| formula | system | method | remark | 6th-to-2nd-layer segregation energy, negative when segregation is favoured [eV] | energy change on moving the atom from the sixth to the fourth layer [eV] | segregation energy from the sixth atomic layer to the top atomic layer, with that site's Cl released to the gas as ½ Cl2 (negative if favourable) [eV] |
|---|---|---|---|---|---|---|
| Cl-terminated Si(110) | neutral S atom on Si's site, 1.25 nm² supercell | RPBE//r²SCAN+rVV10 | r2SCAN+rVV10 missed its lab check; includes a rearrangement of the surface; includes the strain of a crowded layer | -0.31 | -0.04 | -0.87 |